Calculated properties

With SevenNet-0 (machine-learned potential), we obtain for PdNiGeSi (space group Pmm2) a G_VRH of 18.71 GPa, a modulus of elasticity (Hill average) of 53.88 GPa, an elastic stiffness c11 of 150.5 GPa, an elastic stiffness c12 of 144.8 GPa, an elastic stiffness c13 of 121.6 GPa and an elastic stiffness c33 of 311.7 GPa.